Simulation summary

1. HfZn8Cu16Ge7S32 (P-4): r²SCANh formation enthalpy -0.7 eV per atom